Simulation summary

Formula & Space group & Case & Theory & Remark & Result \\
\hline
4H-carborundum & - & Fe-on-Si substitution (Fe_Si), 4H polytype, charge +2, spin 1, on the hexagonal site of Si, about C3v symmetry, nucleus: C with 1 Fe at 1.91 Å and 3 Si at 1.92 to 1.93 Å, 1.91 Å from the atom with the most spin, mean of 3 alike & PBEsol on HSE06 geometries & may be spin-contaminated & isotropic ¹³C hyperfine coupling constant -6.62 MHz; axial component b of the carbon-13 hyperfine tensor (A∥ = a + 2b) -1.94 MHz; N↑ − N↓ in the atom's Voronoi cell -0.010 electrons \\
carbon & Fd-3m & native C interstitial complexed with a native C interstitial (C_i–C_i), charge +1, spin 1/2, about C2h symmetry, nucleus: C with 4 C at 1.41 to 1.56 Å, 3.25 Å from the atom with the most spin, mean of 2 alike & r2SCAN on HSE06 geometries & in a test radical the isotropic part was over 25% off the all-electron value & isotropic ¹³C hyperfine coupling constant 16.9 MHz; axial component b of the carbon-13 hyperfine tensor (A∥ = a + 2b) 3.13 MHz \\